According to a collision-limit estimate on r2SCAN-D4//PBE0-D3(BJ), the gas-phase reaction TiF4(OMe2) → TiF4 + Me2O (remark: not checked against measurements) has a log10 of an upper bound on the high-pressure rate constant in s⁻¹ (200 °C) of 10.7, a log10 of an upper bound on the high-pressure rate constant in s⁻¹ (300 °C) of 11.9 and a log10 of an upper bound on the high-pressure rate constant in s⁻¹ (400 °C) of 12.7.
At the a collision-limit estimate on PBE0-D3(BJ) level, the gas-phase reaction ZnH(iPr) → ZnH + iPr (remark: not checked against measurements) shows a log10 of an upper bound on the high-pressure rate constant in s⁻¹ (200 °C) of -8.6, a log10 of an upper bound on the high-pressure rate constant in s⁻¹ (300 °C) of -4.0 and a log10 of an upper bound on the high-pressure rate constant in s⁻¹ (400 °C) of -0.7.
According to a collision-limit estimate on PBE0-D3(BJ), the gas-phase reaction PCl2(SH) → PCl2 + SH (remark: not checked against measurements) has a log10 of an upper bound on the high-pressure rate constant in s⁻¹ (200 °C) of -11.0, a log10 of an upper bound on the high-pressure rate constant in s⁻¹ (300 °C) of -6.1 and a log10 of an upper bound on the high-pressure rate constant in s⁻¹ (400 °C) of -2.6.
At the a collision-limit estimate on ωB97M(2)//PBE0-D3(BJ) level, the gas-phase reaction YCl3(thf) → YCl3 + THF (thf: tetrahydrofuran) (remark: not checked against measurements) shows a log10 of an upper bound on the high-pressure rate constant in s⁻¹ (200 °C) of 0.5, a log10 of an upper bound on the high-pressure rate constant in s⁻¹ (300 °C) of 3.5 and a log10 of an upper bound on the high-pressure rate constant in s⁻¹ (400 °C) of 5.6.
At the a collision-limit estimate on ωB97M(2)//PBE0-D3(BJ) level, the gas-phase reaction Ru(cod)(CO)3 → Ru(CO)3 + cod (cod: 1,5-cyclooctadiene) (remark: not checked against measurements) shows a log10 of an upper bound on the high-pressure rate constant in s⁻¹ (200 °C) of -10.2, a log10 of an upper bound on the high-pressure rate constant in s⁻¹ (300 °C) of -4.9 and a log10 of an upper bound on the high-pressure rate constant in s⁻¹ (400 °C) of -1.2.
At the a collision-limit estimate on r2SCAN-D4//PBE0-D3(BJ) level, the gas-phase reaction GaMe2Cl → GaMeCl + Me (remark: not checked against measurements) shows a log10 of an upper bound on the high-pressure rate constant in s⁻¹ (200 °C) of -13.5, a log10 of an upper bound on the high-pressure rate constant in s⁻¹ (300 °C) of -8.0 and a log10 of an upper bound on the high-pressure rate constant in s⁻¹ (400 °C) of -4.1.
At the a collision-limit estimate on ωB97M-V//PBE0-D3(BJ) level, the gas-phase reaction GaCl2(OH) → GaCl2 + OH (remark: not checked against measurements) shows a log10 of an upper bound on the high-pressure rate constant in s⁻¹ (200 °C) of -27.4, a log10 of an upper bound on the high-pressure rate constant in s⁻¹ (300 °C) of -19.5 and a log10 of an upper bound on the high-pressure rate constant in s⁻¹ (400 °C) of -14.0.
According to a collision-limit estimate on ωB97M-V//PBE0-D3(BJ), the gas-phase reaction AlH2(OH) → AlH2 + OH (remark: not checked against measurements) has a log10 of an upper bound on the high-pressure rate constant in s⁻¹ (200 °C) of -42.8, a log10 of an upper bound on the high-pressure rate constant in s⁻¹ (300 °C) of -32.3 and a log10 of an upper bound on the high-pressure rate constant in s⁻¹ (400 °C) of -24.9.
At the a collision-limit estimate on ωB97M(2)//PBE0-D3(BJ) level, the gas-phase reaction TaCl4(Me-amd) → TaCl3(Me-amd) + Cl (Me-amd: N,N'-dimethylacetamidinato) (remark: not checked against measurements) shows a log10 of an upper bound on the high-pressure rate constant in s⁻¹ (200 °C) of -24.5, a log10 of an upper bound on the high-pressure rate constant in s⁻¹ (300 °C) of -17.2 and a log10 of an upper bound on the high-pressure rate constant in s⁻¹ (400 °C) of -12.1.
At the a collision-limit estimate on CCSD(T)//PBE0-D3(BJ) level, the gas-phase reaction PEt2 → PEt + Et (remark: not checked against measurements) shows a log10 of an upper bound on the high-pressure rate constant in s⁻¹ (200 °C) of -9.9, a log10 of an upper bound on the high-pressure rate constant in s⁻¹ (300 °C) of -4.7 and a log10 of an upper bound on the high-pressure rate constant in s⁻¹ (400 °C) of -1.0.
According to a collision-limit estimate on ωB97M-V//PBE0-D3(BJ), the gas-phase reaction AuMe(C2Me2) → AuMe + butyne (C2Me2: 2-butyne, butyne: 2-butyne) (remark: not checked against measurements) has a log10 of an upper bound on the high-pressure rate constant in s⁻¹ (200 °C) of 3.8, a log10 of an upper bound on the high-pressure rate constant in s⁻¹ (300 °C) of 6.1 and a log10 of an upper bound on the high-pressure rate constant in s⁻¹ (400 °C) of 7.6.
At the a collision-limit estimate on r2SCAN-D4//PBE0-D3(BJ) level, the gas-phase reaction Rh(MeCp)(cod) → Rh(MeCp) + cod (cod: 1,5-cyclooctadiene) (remark: not checked against measurements) shows a log10 of an upper bound on the high-pressure rate constant in s⁻¹ (200 °C) of -21.1, a log10 of an upper bound on the high-pressure rate constant in s⁻¹ (300 °C) of -13.7 and a log10 of an upper bound on the high-pressure rate constant in s⁻¹ (400 °C) of -8.5.
At the a collision-limit estimate on ωB97M-V//PBE0-D3(BJ) level, the gas-phase reaction SeEt2 → SeEt + Et (remark: not checked against measurements) shows a log10 of an upper bound on the high-pressure rate constant in s⁻¹ (200 °C) of -8.8, a log10 of an upper bound on the high-pressure rate constant in s⁻¹ (300 °C) of -3.8 and a log10 of an upper bound on the high-pressure rate constant in s⁻¹ (400 °C) of -0.3.
According to a collision-limit estimate on PBE0-D3(BJ), the gas-phase reaction Co(vtms)(CO)2(NO) → Co(vtms)(CO)(NO) + CO (vtms: vinyltrimethylsilane) (remark: not checked against measurements; the functionals disagree widely) has a log10 of an upper bound on the high-pressure rate constant in s⁻¹ (200 °C) of 7.1, a log10 of an upper bound on the high-pressure rate constant in s⁻¹ (300 °C) of 9.0 and a log10 of an upper bound on the high-pressure rate constant in s⁻¹ (400 °C) of 10.4.
At the a collision-limit estimate on ωB97M-V//PBE0-D3(BJ) level, the gas-phase reaction Mo(CO)5(PH3) → Mo(CO)4(PH3) + CO (remark: not checked against measurements) shows a log10 of an upper bound on the high-pressure rate constant in s⁻¹ (200 °C) of 0.0, a log10 of an upper bound on the high-pressure rate constant in s⁻¹ (300 °C) of 3.0 and a log10 of an upper bound on the high-pressure rate constant in s⁻¹ (400 °C) of 5.1.
At the a collision-limit estimate on CCSD(T)//PBE0-D3(BJ) level, the gas-phase reaction InCl(NMe2)2 → InCl(NMe2) + NMe2 (remark: not checked against measurements; a structure keeps a stray imaginary mode) shows a log10 of an upper bound on the high-pressure rate constant in s⁻¹ (200 °C) of -3.7, a log10 of an upper bound on the high-pressure rate constant in s⁻¹ (300 °C) of 0.6 and a log10 of an upper bound on the high-pressure rate constant in s⁻¹ (400 °C) of 3.6.